First-principles data

Task: estimate the WC result for Be substituting for Ga (site 2 of 2) in CaGa4O7 in C2/c (1 in 8).
Answer: total spin magnetic moment of the cell 1 μ_B and largest atomic spin magnetic moment 0.117 μ_B

Q: What does LDA give for Ga_Si in SiSSe in #12 (substituted fraction x = 1/12) (remark: doubtful: the moment doesn't fit the electron count, so bands are partly filled on this k-mesh)?
A: The total spin magnetic moment of the cell is 0.558 μ_B and the largest atomic spin magnetic moment is 0.113 μ_B.

Task: estimate the r2SCAN+rVV10 result for P_Zn in ZnSe (zinc(II) selenide) (substituted fraction x = 1/16).
Answer: total spin magnetic moment of the cell 0.998 μ_B and largest atomic spin magnetic moment 0.427 μ_B

Q: What does PBEsol give for Pd_Zn in stannite copper zinc tin sulfide (substituted fraction x = 1/4) (remark: doubtful: the moment doesn't fit the electron count, so bands are partly filled on this k-mesh)?
A: The total spin magnetic moment of the cell is 0.593 μ_B and the largest atomic spin magnetic moment is 0.145 μ_B.